r2SCAN+rVV10 run on Ga₄FeAs₄Se (Cm) finished: electron effective mass = 2.17 m₀
r2SCAN run on lead zirconate titanate 50/50 (Pb₂ZrTiO₆) (P4mm) finished: electron effective mass = 1.00 m₀